- MnTaTi2 (110) (P4/mmm, #123), 8.4-Å-thick slab: r2SCAN DOS near EF (about ±0.2 eV) 0.926 states/eV per atom
- Al6NiTi (010) (C2/m, #12), 3.9-Å-thick slab: LDA (remark: doubtful: it includes the strain energy of another functional's geometry) surface energy γ 1.69 J/m²